Simulation summary

When NaTlTe$_2$ [I$\bar{4}$2d] is calculated with DFT (PBE), the net moment is 0.00 μB per atom.